Simulation summary

reaction Ru(CH2CHCHCH2)(PhEt)* → Ru(CH2CHCCH2)(PhEt)* + H* on Ru(10-15) precovered with 5.9 CO per nm², 1.69 nm² cell, PhEt: ethylbenzene | rev-vdW-DF2 (remark: this method missed its lab check on clean surfaces' barriers) | energy of the transition state less that on the clean surface, both relative to the gas 0.54 eV
formation of CH<sub>3</sub>CH<sub>2</sub>O* and H* from CH<sub>3</sub>CH<sub>2</sub>OH* on the Mo(110) slab with EtCp preadsorbed at a surface density of 2.3 nm⁻², cell cross-section 1.75 nm^2 | RPBE//rev-vdW-DF2 (remark: it binds differently on the clean surface; the clean surface's cell may differ in width) | energy of the transition state less that on the clean surface, both relative to the gas 0.74 eV
reaction Ir(hfac)(CO)2* → Ir(hfac)(CO)* + CO* on Ir(211) precovered with 7.7 NH per nm², 1.82 nm² cell, hfac: hexafluoroacetylacetonate | optB88-vdW//rev-vdW-DF2 (remark: the same calculation in rev-vdW-DF2 missed its lab check on clean surfaces' barriers; it binds differently on the clean surface) | energy of the transition state less that on the clean surface, both relative to the gas 2.39 eV
HCOOH* → HCO* + OH* step on acac-precovered Rh(211) (1.7 acac nm⁻²), 1.78 nm² cell, acac: acetylacetonate | optB88-vdW//rev-vdW-DF2 (remark: the same calculation in rev-vdW-DF2 missed its lab check on clean surfaces' barriers; the clean surface's cell may differ in width) | energy of the transition state less that on the clean surface, both relative to the gas -0.13 eV